compound & symmetry & case & theory & remark & result \\
\hline
Rb2In2As2O & C2/m & (010) surface, 6.4 Å film & r²SCAN & - & surface energy 0.5 J/m² \\
InAu₃ intermetallic & Fm3̄m & - & r²SCAN & - & density of states within about 0.4 eV of the Fermi level 0.273 states/eV per atom \\
CaPS₃ & - & two-dimensional (2D) nanosheet & HSE06 & - & computed widest gap near the Fermi level 3.850 eV; computed gap between filled and empty levels 3.850 eV \\
Rh₂CuAgAl₈ intermetallic & P1̄ & neutral Cu-on-Al antisite (Cu_Al) (site 2 of 4), 24-atom simulation cell, with respect to the elemental phases & r2SCAN+D3(BJ)-ATM & doubtful: it includes the strain energy of another functional's geometry & formation energy -0.3 eV \\
LaRhAsF & P4/nmm & (101) facet, film 10.9 angstroms in thickness & PET-MAD-S 1.6 (machine-learned potential) & - & surface energy 0.8 J/m² \\
magnesium beryllium carbide MgBe₇C₄ & P4̄3m & - & r²SCAN & - & hole mass (harmonic mean over directions) 0.345 m_e; shear modulus (Hill average) 144.5 GPa; Young's modulus (Hill average) 343.6 GPa; energy of mixing from Mg2C and Be2C in the Fm-3m structure 176.3 meV/atom; Poisson's ratio (Hill average) 0.189; longitudinal speed of sound in a polycrystal 12.32 km/s \\
LaZnAsN & R3m & (11-20) surface, 5.9 Å film & mBEEF & - & work function 4.0 eV \\
Cd4Hg2SeSTe4 & C222 & - & PBEsol & - & shear modulus (Hill average) 14.19 GPa; Young's modulus (Hill average) 38.59 GPa; highest zone-centre vibration of the computed cell 242.7 cm⁻¹; energy of mixing from Cd2HgSTe2 and Cd2HgSeTe2 in the I-4m2 structure -0.269 meV/atom; Poisson's ratio (Hill average) 0.360; longitudinal speed of sound in a polycrystal 3.170 km/s \\
titanium zirconium tantalum selenide TiZr₂TaSe₈ & P2/m & - & PET-OMAD-S (machine-learned potential) & doubtful: it includes the strain energy of another functional's geometry & formation energy -1.1 eV per atom \\
Cs₂HfBr₄ClI & I4mm & - & PET-OMat-S+D3(BJ) (machine-learned potential) & - & bulk modulus 11 GPa \\
scandium manganese sulfide Sc₃MnS₄ & Pm3̄m & - & PBEsol & - & Poisson's ratio (Hill average) 0.273; longitudinal speed of sound in a polycrystal 6.701 km/s; transverse speed of sound in a polycrystal 3.744 km/s; elastic Debye temperature 483.9 K \\
TiAuAl intermetallic & I4mm & (110) facet, film 10.4 angstroms in thickness & r2SCAN+rVV10 & - & work function 4.4 eV \\
Mn2Fe4Ni & R-3m & - & MEAM (force field) & - & bulk modulus 163 GPa \\
Sn3Cd2S5 & C2/m & - & MS-PBEl & doubtful: the gap is so narrow that the bands may be inverted & electron effective mass 0.26 electron masses \\
CoNiCu₄ intermetallic & Cm & (010) facet, film 7.4 angstroms in thickness & PBEsol & - & mean distance to the nearest neighbour 2.386 Å; distance between the film's outermost nuclei 6.073 Å; shortest distance between two atoms 2.235 Å \\
Mg₂Y₃Au₂AgIn & Amm2 & (110) facet, film 7.7 angstroms in thickness & PBEsol & - & computed band gap 0.0 eV \\